Calculated properties

LaSnSe in P4/nmm, (100) surface, 4.2 Å film by r2SCAN+SOC (remark: doubtful) -> N(E) within ~0.2 eV of E<sub>F</sub> 0.166 states/eV per atom